{"compound": "IrH(PF₃)* decomposition to IrH* + PF₃* on an Si-terminated IrSi(011) slab with axes labelled so that b < a < c", "method": "RPBE//rev-vdW-DF2", "remark": "this method puts whole depositions too far uphill", "reaction energy at infinite separation of the adsorbed species [eV]": 1.14}